First-principles data

monoclinic Sb2Ga2N3As (Cm) by DFT-PBE => ΔH_f 0.12 eV per atom